Calculated properties

compound & space group & theory & result \\
\hline
Rb2K3AuAs2 & P6_3/mmc & r²SCAN & E_f -0.55 eV per atom \\
BiInO4 & Cmmm & r²SCAN & elongation of the equilibrium morphology 1.36; Wulff shape flatness 1.27; largest {hkl} Wulff area fraction 53 %; weighted surface energy γ̄ (Wulff shape) 0.849 J/m^2; formation energy of a 5 nm nanoparticle -1.201 eV per atom; sphericity of the equilibrium crystal shape 0.86 \\